First-principles data

According to rev-vdW-DF2, HfZr<sub>2</sub>VS<sub>8</sub> (P3m1) has a V/N of 21.0 Å³/atom.
At the GGA-PBEsol level, Ti4Ni7Ge6 (Im-3m) shows a net spin moment of 0.00 μ_B/atom.
In the lab, unstrained GaN (P63mc) shows a band gap of 3.39 eV (bulk). At the HSE06@PBE level, wurtzite GaN (P63mc) (+3% biaxial strain in the (0001) plane, other dimensions held) shows a theoretical E<sub>g</sub> of 2.69 eV.
At the GGA-PBEsol level, HgMnSSe (R3m) (keeping the CdMnSSe lattice) shows an average DOS within approximately ±0.4 eV of the Fermi level of 0.508 states/eV per atom and a maximum atom-resolved spin moment of 3.576 μB.